{"compound": "bare (0001) surface of α-Al2O3", "system": "Al atom (in C4H10AlO; bonded to O and C, and to 3 O of the surface) of reacted AlMe2(OiPr) (split into C4H10AlO (on Al and O) and CH3 (on Al)), surface concentration Γ = 0.73 nm⁻²", "method": "HSE06 ΔSCF on r²SCAN+rVV10 geometries", "remark": "its lab check passed, but had no case like this; other products may be lower", "EB(Al 2p3/2) − EB(substrate Al 2p3/2) [eV]": 1.38}